First-principles data

α-Cs₂MoO₄ (Pnma) / hybrid DFT (HSE06) / theoretical energy gap: 6.3 eV
CoMnF4 (Cmmm) / r2SCAN+U / theoretical energy gap: 3.2 eV
inverse spinel NiFe₂O₄ (Imma) / DFT (r2SCAN) / theoretical energy gap: 0.7 eV
In₂ZrI₆ (I4/m) / hybrid DFT (HSE06) / theoretical energy gap: 2.5 eV